First-principles data

When Ag on Al's site in Ga3AlP4 in P-43m (an ordered alloy) is calculated with r2SCAN meta-GGA, the d_min(Ag–P), q = +1 is 2.47 Å, the displacement of Ag from the lattice site in charge state +1 is 0.01 Å, the d_min(Ag–P), q = -1 is 2.43 Å, the displacement of Ag from the lattice site in charge state -1 is 0.02 Å, the d_min(Ag–P), q = -2 is 2.43 Å and the displacement of Ag from the lattice site in charge state -2 is 0.01 Å.